First-principles data

[r²SCAN on r²SCAN+rVV10 geometries] pristine β-Si3N4(0001), N atom (bonded to 2 C and Si, and to Si of the surface; N-C 1.49 to 1.51 Å, N-Si 2.13 Å, N-surface Si 1.81 Å) of intact adsorbed SiH2(NEt2)2, θ = 0.67 nm⁻² (remark: the surface is metastable, as it has a lower form; partly dissociated, with a bond stretched by over 18%; at best metastable, as a reacted form is lower): Bader charge on N in the ground state = -1.58 e, net Bader charge of the core-ionized nitrogen atom, core-hole charge included = -1.36 e, number of electrons gained by the adsorbate on core-hole formation from Bader analysis, which overestimates the charge transfer = 0.20
[r2SCAN] wurtzite aluminum nitride (P63mc), complex formed by aluminum-site scandium and a hydrogen interstitial defect, charge state +1: q_Bader(N) for one atom 0.5 Å from the defect center = -2.06 e, average net Bader charge of 3 aluminum atoms at a distance of 2.1 Å from the defect centre = 2.39 e, q_Bader(N) for one atom 2.9 Å from the defect center = -2.40 e, average net Bader charge of 3 nitrogen atoms at a distance of 3.0 Å from the defect centre = -2.24 e, average net Bader charge of 2 nitrogen atoms at a distance of 3.1 Å from the defect centre = -2.40 e, average net Bader charge of 2 nitrogen atoms at a distance of 3.2 Å from the defect centre = -2.39 e
[r²SCAN on r²SCAN+rVV10 geometries] clean Cu(111) surface, N atom (in C6H18N3Sn; bonded to 2 C and Sn, and to Cu of the surface) of reacted Sn(NMe2)4 (split into C6H18N3Sn (on Cu) and C2H6N (on Cu)), θ = 0.67 nm⁻² (remark: other products may be lower): Bader charge on N in the ground state = -1.19 e, net Bader charge of the core-ionized nitrogen atom, core-hole charge included = -1.17 e, number of electrons gained by the adsorbate on core-hole formation from Bader analysis, which overestimates the charge transfer = 0.61